First-principles data

interstitial H in amorphous In-Zn oxide (In:Zn = 1:3), mean over sites by HSE06 (relaxed in HSE06) (remark: a learned potential made the glass; not checked against measurements; leaves out levels buried in the valence band, so may be too shallow; some of its traps are shallow in r2SCAN, and may ionise in a larger cell) → filled Kohn-Sham defect level relative to the conduction band minimum (charge -1, as a hydroxyl beside two trapped electrons) -0.53 eV
vacant O site in amorphous Ga2O3, mean over 24 sites with 3 Ga around the O site by hybrid DFT (HSE06) (remark: a learned potential made the glass; probably too shallow; leaves out levels buried in the valence band) → occupied KS defect level relative to the CBM, charge state 0 -2.51 eV
H_O (one H on an O site) in amorphous In-Ga-Zn oxide with In:Ga:Zn = 2:1:3, mean over sites by DD-PBE0 (remark: a learned potential made the glass; not checked against measurements; leaves out levels buried in the valence band, so may be too shallow; some of its traps are shallow in r2SCAN, and may ionise in a larger cell) → occupied KS defect level relative to the CBM, charge state -1 -1.36 eV
substitutional H on an O site in amorphous gallium zinc oxide (Ga/Zn = 2/1), mean over 8 sites with 3 Ga around the site by hybrid DFT (HSE06) (remark: a learned potential made the glass; not checked against measurements; leaves out levels buried in the valence band; some of its traps are shallow in r2SCAN, and may ionise in a larger cell) → occupied KS defect level relative to the CBM, charge state -1 -1.87 eV
missing oxygen atom in amorphous In-Ga-Zn oxide with In, Ga and Zn in the atomic ratio 3:1:2, mean over sites by DD-PBE0 (remark: a learned potential made the glass; may be too deep; leaves out levels buried in the valence band, so may be too shallow; some of its traps are shallow in r2SCAN, and may ionise in a larger cell) → occupied KS defect level relative to the CBM, charge state 0 -1.71 eV
V_O containing one H in a-InGaZnO4, mean over 7 sites with 1 In + 1 Ga + 1 Zn around the site by hybrid DFT (HSE06) (remark: a learned potential made the glass; not checked against measurements; leaves out levels buried in the valence band; some of its traps are shallow in r2SCAN, and may ionise in a larger cell) → occupied KS defect level relative to the CBM, charge state -1 -0.86 eV
interstitial H in amorphous In-Ga-Zn-O with an In:Ga:Zn atomic ratio of 4:1:1, mean over sites by DD-PBE0 (remark: a learned potential made the glass; not checked against measurements; leaves out levels buried in the valence band, so may be too shallow; some of its traps are shallow in r2SCAN, and may ionise in a larger cell) → filled Kohn-Sham defect level relative to the conduction band minimum (charge -1, as a hydroxyl beside two trapped electrons) -1.35 eV
interstitial hydrogen in amorphous indium zinc oxide (In:Zn = 2:1), mean over sites by hybrid DFT (HSE06) (remark: a learned potential made the glass; not checked against measurements; leaves out levels buried in the valence band, so may be too shallow; some of its traps are shallow in r2SCAN, and may ionise in a larger cell) → filled Kohn-Sham defect level relative to the conduction band minimum (charge -1, as a hydroxyl beside two trapped electrons) -0.48 eV
interstitial H in amorphous In-Ga-Zn-O with an In:Ga:Zn atomic ratio of 1:3:2, mean over sites by hybrid DFT (HSE06) (remark: a learned potential made the glass; not checked against measurements; leaves out levels buried in the valence band, so may be too shallow; some of its traps are shallow in r2SCAN, and may ionise in a larger cell) → filled Kohn-Sham defect level relative to the conduction band minimum (charge -1, as a hydroxyl beside two trapped electrons) -1.28 eV
an O vacancy holding one H in amorphous In-Ga-Zn oxide (In:Ga:Zn = 2:3:1), mean over sites by DD-PBE0 (remark: a learned potential made the glass; not checked against measurements; leaves out levels buried in the valence band, so may be too shallow; some of its traps are shallow in r2SCAN, and may ionise in a larger cell) → occupied KS defect level relative to the CBM, charge state -1 -1.99 eV
O-vacancy defect in an a-In-Ga-O film composition of In:Ga = 1:2 (atomic), mean over sites by hybrid DFT (HSE06) (remark: a learned potential made the glass; probably too shallow; leaves out levels buried in the valence band, so may be too shallow; some of its traps are shallow in r2SCAN, and may ionise in a larger cell) → occupied KS defect level relative to the CBM, charge state 0 -1.75 eV
substitutional H on an O site in amorphous indium gallium oxide (In/Ga = 1/1), mean over sites by HSE06 (relaxed in HSE06) (remark: a learned potential made the glass; not checked against measurements; leaves out levels buried in the valence band, so may be too shallow; some of its traps are shallow in r2SCAN, and may ionise in a larger cell) → occupied KS defect level relative to the CBM, charge state -1 -1.12 eV
interstitial H in amorphous In-Ga-Zn-O with an In:Ga:Zn atomic ratio of 2:2:1, mean over sites by HISS (remark: a learned potential made the glass; not checked against measurements; leaves out levels buried in the valence band, so may be too shallow; some of its traps are shallow in r2SCAN, and may ionise in a larger cell) → filled Kohn-Sham defect level relative to the conduction band minimum (charge -1, as a hydroxyl beside two trapped electrons) -1.48 eV
missing oxygen atom in amorphous In-Ga-Zn oxide with In, Ga and Zn in the atomic ratio 1:4:1, mean over sites by HSE06 (relaxed in HSE06) (remark: a learned potential made the glass; probably too shallow; leaves out levels buried in the valence band, so may be too shallow; some of its traps are shallow in r2SCAN, and may ionise in a larger cell) → occupied KS defect level relative to the CBM, charge state 0 -2.01 eV
substitutional H on an O site in amorphous gallium zinc oxide (Ga/Zn = 1/5), mean over 5 sites with 4 Zn around the site by hybrid DFT (HSE06) (remark: a learned potential made the glass; not checked against measurements; leaves out levels buried in the valence band; some of its traps are shallow in r2SCAN, and may ionise in a larger cell) → occupied KS defect level relative to the CBM, charge state -1 -0.77 eV
an O vacancy holding one H in amorphous In-Ga oxide (In:Ga = 3:1), mean over sites by DD-PBE0 (remark: a learned potential made the glass; not checked against measurements; leaves out levels buried in the valence band, so may be too shallow; some of its traps are shallow in r2SCAN, and may ionise in a larger cell) → occupied KS defect level relative to the CBM, charge state -1 -1.21 eV
O-vacancy defect in an a-Ga-Zn-O film composition of Ga:Zn = 5:1 (atomic), mean over sites by hybrid DFT (HSE06) (remark: a learned potential made the glass; probably too shallow; leaves out levels buried in the valence band, so may be too shallow) → occupied KS defect level relative to the CBM, charge state 0 -2.42 eV
missing oxygen atom in amorphous In-Ga-Zn oxide with In, Ga and Zn in the atomic ratio 1:1:2, mean over sites by DFT (r2SCAN) (remark: a learned potential made the glass; probably too shallow; leaves out levels buried in the valence band, so may be too shallow; some of its traps are shallow in r2SCAN, and may ionise in a larger cell) → occupied KS defect level relative to the CBM, charge state 0 -0.83 eV
O-vacancy defect in an a-In-Ga-O film composition of In:Ga = 1:5 (atomic), mean over sites by DFT (r2SCAN) (remark: a learned potential made the glass; probably too shallow; leaves out levels buried in the valence band, so may be too shallow) → occupied KS defect level relative to the CBM, charge state 0 -1.33 eV
an O vacancy in amorphous In-Ga-Zn oxide (In:Ga:Zn = 1:3:6), mean over 3 sites with 2 Ga + 1 Zn around the O site by hybrid DFT (HSE06) (remark: a learned potential made the glass; probably too shallow; leaves out levels buried in the valence band; some of its traps are shallow in r2SCAN, and may ionise in a larger cell) → occupied KS defect level relative to the CBM, charge state 0 -2.13 eV
an O vacancy in amorphous In-Ga-Zn oxide (In:Ga:Zn = 1:1:4), mean over sites by DFT (r2SCAN) (remark: a learned potential made the glass; probably too shallow; leaves out levels buried in the valence band, so may be too shallow; some of its traps are shallow in r2SCAN, and may ionise in a larger cell) → occupied KS defect level relative to the CBM, charge state 0 -0.75 eV
O-vacancy defect in an a-In-Zn-O film composition of In:Zn = 1:2 (atomic), mean over sites by hybrid DFT (HSE06) (remark: a learned potential made the glass; probably too shallow; leaves out levels buried in the valence band, so may be too shallow; some of its traps are shallow in r2SCAN, and may ionise in a larger cell) → occupied KS defect level relative to the CBM, charge state 0 -1.00 eV
an O vacancy in amorphous In-Ga-Zn oxide (In:Ga:Zn = 2:1:1), mean over 3 sites with 2 In + 1 Ga around the O site by hybrid DFT (HSE06) (remark: a learned potential made the glass; probably too shallow; leaves out levels buried in the valence band; some of its traps are shallow in r2SCAN, and may ionise in a larger cell) → occupied KS defect level relative to the CBM, charge state 0 -1.57 eV
interstitial H in amorphous In-Ga-Zn-O with an In:Ga:Zn atomic ratio of 2:1:2, mean over sites by DFT (r2SCAN) (remark: a learned potential made the glass; not checked against measurements; leaves out levels buried in the valence band, so may be too shallow; some of its traps are shallow in r2SCAN, and may ionise in a larger cell) → filled Kohn-Sham defect level relative to the conduction band minimum (charge -1, as a hydroxyl beside two trapped electrons) -0.16 eV
an O vacancy holding one H in amorphous Ga-Zn oxide (Ga:Zn = 1:1), mean over sites by HISS (remark: a learned potential made the glass; not checked against measurements; leaves out levels buried in the valence band, so may be too shallow; some of its traps are shallow in r2SCAN, and may ionise in a larger cell) → occupied KS defect level relative to the CBM, charge state -1 -2.22 eV
interstitial H in amorphous In-Ga-Zn-O with an In:Ga:Zn atomic ratio of 3:2:1, mean over sites by HISS (remark: a learned potential made the glass; not checked against measurements; leaves out levels buried in the valence band, so may be too shallow; some of its traps are shallow in r2SCAN, and may ionise in a larger cell) → filled Kohn-Sham defect level relative to the conduction band minimum (charge -1, as a hydroxyl beside two trapped electrons) -1.14 eV
O-vacancy defect in an a-Ga-Zn-O film composition of Ga:Zn = 1:2 (atomic), mean over sites by HSE06 (relaxed in HSE06) (remark: a learned potential made the glass; probably too shallow; leaves out levels buried in the valence band, so may be too shallow) → occupied KS defect level relative to the CBM, charge state 0 -1.86 eV
missing oxygen atom in amorphous In-Ga-Zn oxide with In, Ga and Zn in the atomic ratio 4:2:3, mean over sites by HSE06 (relaxed in HSE06) (remark: a learned potential made the glass; probably too shallow; leaves out levels buried in the valence band, so may be too shallow; some of its traps are shallow in r2SCAN, and may ionise in a larger cell) → occupied KS defect level relative to the CBM, charge state 0 -1.19 eV
V_O containing one H in a-In2O3, mean over sites by HSE06 (relaxed in HSE06) (remark: a learned potential made the glass; not checked against measurements; only 7 of 21 sites gave a value; leaves out levels buried in the valence band, so may be too shallow; some of its traps are shallow in r2SCAN, and may ionise in a larger cell) → occupied KS defect level relative to the CBM, charge state -1 -0.55 eV
interstitial H in amorphous In-Ga-Zn-O with an In:Ga:Zn atomic ratio of 3:1:1, mean over sites by HISS (remark: a learned potential made the glass; not checked against measurements; leaves out levels buried in the valence band, so may be too shallow; some of its traps are shallow in r2SCAN, and may ionise in a larger cell) → filled Kohn-Sham defect level relative to the conduction band minimum (charge -1, as a hydroxyl beside two trapped electrons) -1.18 eV